Computed values

hexagonal Bi1 C2 In1 Nb4 [P-6m2], (11-20) slab, 4.9 Å thick layer
functional: PBEsol
surface energy: 2.07 J/m2

Nb3V3Pt2 [R32], (10-10) surface, 10.1 Å film
functional: PBEsol
surface energy: 2.83 J/m2

UPS [P4/nmm], (100) surface, 3.7 Å film
functional: PBEsol+D4
remark: doubtful: it includes the strain energy of another functional's geometry
surface energy: 1.53 J/m2

MgNbOsGa [F-43m], (110) surface, 6.6 Å film
functional: MS1
remark: doubtful: it includes the strain energy of another functional's geometry
surface energy: 2.03 J/m2

Nb3CN2 [P21], (110) surface, 8.8 Å film
functional: HSE06
remark: doubtful: it includes the strain energy of another functional's geometry
surface energy: 2.92 J/m2

TaNb3C2 [Pmn21], (100) surface, 9.2 Å film
functional: r2SCAN+SOC
remark: doubtful: it includes the strain energy of another functional's geometry
surface energy: 3.34 J/m2

WPt5 [Cmmm], (100) surface, 5.8 Å film
functional: PBEsol
surface energy: 2.56 J/m2

fcc ruthenium metal, (110) slab, 12.0 Å thick layer
functional: AM05
remark: doubtful: it includes the strain energy of another functional's geometry
surface energy: 3.28 J/m2

WRu3Si2 [P4/mmm], (101) surface, 11.0 Å film
functional: MS1
remark: doubtful: it includes the strain energy of another functional's geometry
surface energy: 3.04 J/m2

hexagonal C2 In1 S1 Sc4 [P-6m2], (11-20) slab, 6.7 Å thick layer
functional: vdW-DF3-opt1
remark: doubtful: it includes the strain energy of another functional's geometry
surface energy: 1.64 J/m2

Ba2MgH6 [Fm-3m], (111) surface, 9.2 Å film
functional: HSE06
surface energy: 0.27 J/m2

orthorhombic C1 Si3 Sn1 [Imm2], (010) slab, 5.6 Å thick layer
functional: PBEsol
surface energy: 1.23 J/m2

ScCrAs2 [R-3m], (11-20) surface, 3.8 Å film
functional: r²SCAN
surface energy: 1.18 J/m2

La4InGa2 [R-3m], (10-11) surface, 13.4 Å film
functional: PBEsol
surface energy: 0.94 J/m2

rhombohedral calcium nitride bromide [R-3m], (11-20) slab, 3.7 Å thick layer
functional: MACE-MPA-0 (machine-learned potential)
surface energy: 0.57 J/m2

tetragonal Sb5 Sc4 Ti1 [I4/mmm], (100) slab, 8.1 Å thick layer
functional: PET-OMat-S (machine-learned potential)
surface energy: 0.94 J/m2

tetragonal potassium manganese chloride [P4/mbm], (100) slab, 6.9 Å thick layer
functional: BLYP
remark: not the ground state; doubtful: it includes the strain energy of another functional's geometry
surface energy: 0.06 J/m2

LuPO4 [I41/a], (001) surface, 5.5 Å film
functional: r²SCAN
surface energy: 0.88 J/m2

tetragonal Na1 Po1 Se2 [I41/amd], (101) slab, 10.7 Å thick layer
functional: PBEsol
surface energy: 0.25 J/m2

orthorhombic K1 Li1 O1 [Cmce], (010) slab, 9.5 Å thick layer
functional: PBEsol
surface energy: 0.90 J/m2

rhombohedral Al2 Cu1 Ni1 [R3m], (11-20) slab, 4.1 Å thick layer
functional: EAM (force field)
surface energy: 1.45 J/m2

Sc3Rh2Ag [P4/mmm], (110) surface, 4.5 Å film
functional: HSE06
remark: doubtful: it includes the strain energy of another functional's geometry
surface energy: 1.37 J/m2

tetragonal Ca1 Hf1 O8 V2 [I-4m2], (100) slab, 7.0 Å thick layer
functional: HSE06
surface energy: 0.41 J/m2

WCr [Imma], (001) surface, 17.0 Å film
functional: OFR2
remark: doubtful: it includes the strain energy of another functional's geometry
surface energy: 3.32 J/m2